With LDA, we obtain for cubic MgTaRuIr (F-43m, No. 216) a polycrystalline longitudinal sound velocity of 5.446 km s⁻¹, a transverse elastic wave velocity in the polycrystal of 3.003 km s⁻¹ and an elastic-constant Debye temperature T_D of 406.4 K.

With PET-OMat-S (machine-learned potential), we obtain for monoclinic Al2B4As3P3 (Cm, No. 8) a polycrystalline longitudinal sound velocity of 7.294 km s⁻¹, a transverse elastic wave velocity in the polycrystal of 4.316 km s⁻¹ and an elastic-constant Debye temperature T_D of 569.1 K.

With PET-OMat-S (machine-learned potential), we obtain for cubic Cs2SnH6 (Fm-3m, No. 225) a polycrystalline longitudinal sound velocity of 2.275 km s⁻¹, a transverse elastic wave velocity in the polycrystal of 1.266 km s⁻¹ and an elastic-constant Debye temperature T_D of 152.8 K.

Calculations on NaAgSe (F-43m) with PBEsol yield a polycrystalline longitudinal sound velocity of 3.594 km s⁻¹, a transverse elastic wave velocity in the polycrystal of 1.830 km s⁻¹ and an elastic-constant Debye temperature T_D of 217.2 K.

With PBEsol, we obtain for monoclinic ordered HfSi0.75Ge0.25 (Pm, No. 6) a polycrystalline longitudinal sound velocity of 5.140 km s⁻¹, a transverse elastic wave velocity in the polycrystal of 2.986 km s⁻¹ and an elastic-constant Debye temperature T_D of 384.0 K.

With SevenNet-l3i5 (machine-learned potential), we obtain for cubic BeZnB (F-43m, No. 216) a polycrystalline longitudinal sound velocity of 6.773 km s⁻¹, a transverse elastic wave velocity in the polycrystal of 3.405 km s⁻¹ and an elastic-constant Debye temperature T_D of 518.3 K.

With PBEsol, we obtain for orthorhombic FrTl2NbSe2S2 (Fmm2, No. 42) a polycrystalline longitudinal sound velocity of 2.241 km s⁻¹, a transverse elastic wave velocity in the polycrystal of 1.089 km s⁻¹ and an elastic-constant Debye temperature T_D of 115.3 K.

Calculations on monoclinic In3GaP2Sb2 (C2, No. 5) with PET-OMat-S (machine-learned potential) yield a polycrystalline longitudinal sound velocity of 4.079 km s⁻¹, a transverse elastic wave velocity in the polycrystal of 2.314 km s⁻¹ and an elastic-constant Debye temperature T_D of 248.2 K.